Simulation summary

Nb2W2S7Se (P3m1), neutral W-on-Nb antisite (next to 6 S), 36-atom cell, from the pure elements by PET-MAD-S 1.6 (machine-learned potential) (remark: doubtful: it includes the strain energy of another functional's geometry) => formation enthalpy 0.64 eV
Ruddlesden–Popper Li2SrNb2O7 (Cmcm), neutral V_O center (site 2 of 4), 24-atom simulation cell, with respect to the elemental phases by MACE-MPA-0 (machine-learned potential) => formation enthalpy 5.09 eV
InLiO (P4/mmm), neutral V_In center, 24-atom simulation cell, with respect to the elemental phases by DFT-PBEsol => formation enthalpy 1.18 eV
Pt2Sn3 (P63/mmc), neutral Pt vacancy, 30-atom cell, Sn-rich by DFT-PBEsol => formation enthalpy 0.38 eV